1. Ti-doped polar orthorhombic ZrO2 (Pca2₁) with Ti on 18.8% of cation sites, stress-free, one quasi-random Zr26Ti6O64 cell, uniform polarization reversal with the polar and spacer layers swapping roles: DFT-PBEsol (remark: not checked against measurements; another path to the same state is lower) polarization switching barrier 47.9 meV per formula unit
2. polar orthorhombic HfO2 containing Ce on 6.25% of the cation sites in a planar arrangement, adjacent cation planes normal to the b axis being filled in turn, stress-free, Hf30Ce2O64 cell, uniform polarization reversal through the tetragonal structure: r2SCAN+rVV10 (remark: not checked against measurements) polarization switching barrier 74.4 meV per formula unit, energy offset of the reversed-polarization state from the starting state, without dopant migration -0.1 meV per formula unit, spontaneous polarization Ps (half the switched charge along c) 52.0 μC cm⁻²
3. ZrO2 (polar orthorhombic, No. 29) doped with Ga on 3.12% of cation sites and F on 1.56% of anion sites, stress-free, one quasi-random Zr31GaO63F cell, uniform polarization reversal through the tetragonal structure: DFT-PBEsol (remark: not checked against measurements) polarization switching barrier 36.3 meV per formula unit, energy offset of the reversed-polarization state from the starting state, without dopant migration 11.0 meV per formula unit, spontaneous polarization Ps (half the switched charge along c) 50.7 μC cm⁻²
4. Y,Ti-codoped polar orthorhombic (Pca2_1) ZrO2 with Y on 6.25% and Ti on 3.12% of the cation sites and compensating vacancies on 1.56% of the O sites, stress-free, one quasi-random Zr29Y2TiO63 cell, lowest unconstrained path found for polarization reversal in 32 formula units: DFT-r2SCAN (remark: not checked against measurements) polarization switching barrier 15.3 meV per formula unit
5. Y-doped polar orthorhombic Hf0.5Zr0.5O2 (Pca2₁) with Y on 6.25% of cation sites and charge-compensating vacancies on 1.56% of O sites, (001) film at -1% biaxial strain, one quasi-random Hf15Zr15Y2O63 cell, uniform polarization reversal through the tetragonal structure: r2SCAN+rVV10 (remark: not checked against measurements) polarization switching barrier 45.3 meV per formula unit, energy offset of the reversed-polarization state from the starting state, without dopant migration 17.4 meV per formula unit, spontaneous polarization Ps (half the switched charge along c) 51.4 μC cm⁻²
6. polar orthorhombic (Pca21) HfO2 with Mg on 3.12% of the cation sites and compensating vacancies on 1.56% of the O sites, (111) film at +1% biaxial strain, one quasi-random Hf31MgO63 cell, lowest unconstrained path found for polarization reversal in 32 formula units: DFT-PBEsol (remark: not checked against measurements) polarization switching barrier 54.5 meV per formula unit
7. Ga-doped polar orthorhombic Hf0.5Zr0.5O2 (Pca2₁) with Ga on 6.25% of cation sites and charge-compensating vacancies on 1.56% of O sites, (111) film at +2% biaxial strain, one quasi-random Hf15Zr15Ga2O63 cell, lowest unconstrained path found for polarization reversal in 32 formula units: DFT-PBEsol (remark: not checked against measurements; its saddle is one of uniform reversal) polarization switching barrier 24.9 meV per formula unit
8. wurtzite GaN with 25% Zn and 25% Si on the cation sublattice, stress-free, one quasi-random Ga24Zn12Si12N48 cell, uniform polarization reversal through the layered hexagonal structure: DFT-PBEsol (remark: not checked against measurements) polarization switching barrier 458.0 meV per formula unit, energy offset of the reversed-polarization state from the starting state, without dopant migration 10.2 meV per formula unit, spontaneous polarization Ps (half the switched charge along c) 138.4 μC cm⁻²
9. Y,Ge-codoped polar orthorhombic (Pca2_1) ZrO2 with Y on 6.25% and Ge on 3.12% of the cation sites and compensating vacancies on 1.56% of the O sites, stress-free, one quasi-random Zr29Y2GeO63 cell, uniform polarization reversal with oxygen crossing the cation planes, through Pbcm: r2SCAN+rVV10 (remark: not checked against measurements) polarization switching barrier 125.1 meV per formula unit, energy offset of the reversed-polarization state from the starting state, without dopant migration 7.4 meV per formula unit, spontaneous polarization Ps (half the switched charge along c) 70.1 μC cm⁻²
10. polar orthorhombic (Pca21) Hf0.5Zr0.5O2 with Y on 6.25% of the cation sites, Ti on 3.12% of the cation sites and compensating vacancies on 1.56% of the O sites, stress-free, one quasi-random Zr15Hf14Y2TiO63 cell, uniform polarization reversal through the tetragonal structure: DFT-r2SCAN (remark: not checked against measurements) polarization switching barrier 34.3 meV per formula unit, energy offset of the reversed-polarization state from the starting state, without dopant migration 2.9 meV per formula unit, spontaneous polarization Ps (half the switched charge along c) 46.8 μC cm⁻²
11. wurtzite AlN with Mg on 8.33% of the cation sites and Ta on 4.17% of the cation sites, stress-free, one quasi-random Al42Mg4Ta2N48 cell, uniform polarization reversal through the layered hexagonal structure: DFT-r2SCAN (remark: not checked against measurements) polarization switching barrier 183.2 meV per formula unit, energy offset of the reversed-polarization state from the starting state, without dopant migration 3.5 meV per formula unit, spontaneous polarization Ps (half the switched charge along c) 129.9 μC cm⁻²
12. wurtzite GaN with 16.7% Zn and 16.7% Ti on the cation sublattice, stress-free, one quasi-random Ga32Zn8Ti8N48 cell, lowest unconstrained path found for polarization reversal in 48 formula units: r2SCAN+rVV10 (remark: not checked against measurements) polarization switching barrier 105.3 meV per formula unit
13. wurtzite AlN with Er on 25% of the cation sites, stress-free, one quasi-random Al36Er12N48 cell, lowest unconstrained path found for polarization reversal in 48 formula units: DFT-r2SCAN (remark: not checked against measurements) polarization switching barrier 61.8 meV per formula unit
14. polar orthorhombic (Pca21) ZrO2 with La on 3.12% of the cation sites, Y on 3.12% of the cation sites and compensating vacancies on 1.56% of the O sites, stress-free, one quasi-random Zr30LaYO63 cell, uniform polarization reversal through the tetragonal structure: DFT-r2SCAN (remark: not checked against measurements) polarization switching barrier 35.8 meV per formula unit, energy offset of the reversed-polarization state from the starting state, without dopant migration 25.1 meV per formula unit, spontaneous polarization Ps (half the switched charge along c) 45.6 μC cm⁻²
15. polar orthorhombic (Pca21) Hf0.25Zr0.75O2 with uncompensated vacancies on 1.56% of the O sites, stress-free, one quasi-random Zr24Hf8O63 cell, uniform polarization reversal with the polar and spacer layers swapping roles: DFT (LDA) (remark: not checked against measurements) polarization switching barrier 47.4 meV per formula unit, energy offset of the reversed-polarization state from the starting state, without dopant migration 6.8 meV per formula unit, spontaneous polarization Ps (half the switched charge along c) 57.3 μC cm⁻²
16. HfO2 (polar orthorhombic, No. 29) doped with La on 3.12% of cation sites and F on 1.56% of anion sites, stress-free, one quasi-random Hf31LaO63F cell, uniform polarization reversal through the tetragonal structure: DFT-PBEsol (remark: not checked against measurements; the tetragonal structure is distorted) polarization switching barrier 81.5 meV per formula unit, energy offset of the reversed-polarization state from the starting state, without dopant migration 7.9 meV per formula unit, spontaneous polarization Ps (half the switched charge along c) 52.5 μC cm⁻²
17. Ca-doped polar orthorhombic HfO2 (Pca2₁) with Ca on 3.12% of cation sites and charge-compensating vacancies on 1.56% of O sites, (111) film at -2% biaxial strain, one quasi-random Hf31CaO63 cell, uniform polarization reversal with the polar and spacer layers swapping roles: DFT (LDA) (remark: not checked against measurements) polarization switching barrier 63.6 meV per formula unit, energy offset of the reversed-polarization state from the starting state, without dopant migration 31.1 meV per formula unit, spontaneous polarization Ps (half the switched charge along c) 55.7 μC cm⁻²
18. Co-doped polar orthorhombic ZrO2 (Pca2₁) with Co on 3.12% of cation sites and charge-compensating vacancies on 1.56% of O sites, stress-free, one quasi-random Zr31CoO63 cell, uniform polarization reversal with the polar and spacer layers swapping roles: DFT (LDA) (remark: not checked against measurements) polarization switching barrier 39.5 meV per formula unit, energy offset of the reversed-polarization state from the starting state, without dopant migration 22.1 meV per formula unit, spontaneous polarization Ps (half the switched charge along c) 52.8 μC cm⁻²
19. wurtzite AlN with 4.17% Mg and 4.17% Sn on the cation sublattice, stress-free, one quasi-random Al44Mg2Sn2N48 cell, lowest unconstrained path found for polarization reversal in 48 formula units: HSE06 on r2SCAN+rVV10 geometries (remark: not checked against measurements) polarization switching barrier 83.7 meV per formula unit
20. Mg-doped polar orthorhombic ZrO2 (Pca2₁) with Mg on 3.12% of cation sites and charge-compensating vacancies on 1.56% of O sites, (111) film at -1% biaxial strain, one quasi-random Zr31MgO63 cell, uniform polarization reversal with the polar and spacer layers swapping roles: DFT-r2SCAN (remark: not checked against measurements) polarization switching barrier 40.3 meV per formula unit, energy offset of the reversed-polarization state from the starting state, without dopant migration 22.5 meV per formula unit, spontaneous polarization Ps (half the switched charge along c) 49.4 μC cm⁻²
21. Y-substituted wurtzite Al0.75Sc0.25N (8.33% cation-site substitution), (0001) film at +3% biaxial strain, one quasi-random Al32Sc12Y4N48 cell, uniform polarization reversal through the layered hexagonal structure: DFT (LDA) (remark: not checked against measurements) polarization switching barrier 70.6 meV per formula unit, energy offset of the reversed-polarization state from the starting state, without dopant migration 12.3 meV per formula unit
22. polar orthorhombic (Pca21) HfO2 with Ce on 6.25% of the cation sites, stress-free, one quasi-random Hf30Ce2O64 cell, uniform polarization reversal through the tetragonal structure: HSE06 on r2SCAN+rVV10 geometries (remark: not checked against measurements) polarization switching barrier 67.4 meV per formula unit
23. polar orthorhombic (Pca21) HfO2 with Ta on 12.5% of the cation sites and N on 6.25% of the anion sites, stress-free, one quasi-random Hf28Ta4O60N4 cell, uniform polarization reversal through the tetragonal structure: DFT (LDA) (remark: not checked against measurements; the tetragonal structure is distorted) polarization switching barrier 93.5 meV per formula unit, energy offset of the reversed-polarization state from the starting state, without dopant migration -0.4 meV per formula unit, spontaneous polarization Ps (half the switched charge along c) 57.6 μC cm⁻²
24. La,Nb-codoped polar orthorhombic ZrO2 (Pca2₁) with 3.12% La and 3.12% Nb on the cation sites, stress-free, one quasi-random Zr30LaNbO64 cell, uniform polarization reversal through the tetragonal structure: DFT-PBEsol (remark: not checked against measurements) polarization switching barrier 34.8 meV per formula unit, energy offset of the reversed-polarization state from the starting state, without dopant migration -3.8 meV per formula unit, spontaneous polarization Ps (half the switched charge along c) 53.3 μC cm⁻²